Calculated properties

Crystal, Symmetry, Functional, Remark, Mixing enthalpy with respect to C2/m Ir3Al4 and C2/m Pt3Al4 [meV/atom]
Ir2PtAl4, C2/m, DFT (PBE), doubtful: the cell and its end members may not have kept one structure, -1.918